Calculated properties

r2SCAN+D4 run on PtBi2Te4 [R-3m, No. 166] finished: G-modulus = 17 GPa, modulus of elasticity in tension = 44 GPa